First-principles data

crystal	space group	case	method	result
iron(II) chloride	R-3m	free-standing 2D crystal, N = 3 layers	rev-vdW-DF2	net magnetic moment μ 1.33 μB per atom
ordered Sc0.5In0.5N	C2/m	-	MACE-MPA-0 (machine-learned potential)	atomic volume 12.2 Å³/atom